Calculated properties

Compound & Symmetry & Case & Theory & Remark & Formation energy [eV] \\
\hline
Hf2Ti2S5Se3 & Pm & neutral Cu interstitial defect, 24-atom supercell, elemental reference states & DFT (r2SCAN) & doubtful: it includes the strain energy of another functional's geometry & 0.13 \\
Pd7Cu3 & C2/m & neutral H interstitial defect, supercell of 30 atoms, under palladium-rich conditions & hybrid DFT (HSE06) & doubtful: it includes the strain energy of another functional's geometry & -0.18 \\
InAu2Bi & Pm & neutral Bi vacancy, 24-atom supercell, elemental reference states & hybrid DFT (HSE06) & doubtful: it includes the strain energy of another functional's geometry & 0.86 \\
GaAl5Sb6 & R3 & neutral Sb on the Al site (site 2 of 3), 48-atom supercell, elemental reference states & DFT (r2SCAN) & - & 1.97 \\
SnGeSi6 & P3m1 & neutral Ge on the Sn site, 32-atom supercell, elemental reference states & hybrid DFT (HSE06) & doubtful: it includes the strain energy of another functional's geometry & -0.54 \\
Mg3ZnO4 & P-43m & neutral O vacancy, 32-atom cell, from the pure elements & DFT-PBEsol & - & 5.46 \\
Pt3Pd3GeSi2 & P3 & neutral Ge on the Pt site, 27-atom supercell, elemental reference states & DFT-PBEsol & - & 2.59 \\
Ba2Mg3Al & R-3m & neutral Mg vacancy, 24-atom supercell, elemental reference states & DFT-PBEsol & - & 0.94 \\
SrMnTeO6 & P312 & neutral O interstitial, 27-atom cell, from the pure elements & r²SCAN+rVV10 & - & 1.72 \\
YZr3Al8 & P3m1 & neutral Zr on the Al site (site 1 of 4), 36-atom supercell, elemental reference states & WC & doubtful: it includes the strain energy of another functional's geometry & 1.02 \\
VCo5Zn2 & I4/mmm & neutral Zn vacancy, 32-atom supercell, elemental reference states & DFT-PBEsol & - & 2.09 \\
V6IrGa & Pm-3 & neutral Ga vacancy, 32-atom supercell, elemental reference states & hybrid DFT (HSE06) & doubtful: it includes the strain energy of another functional's geometry & 4.52 \\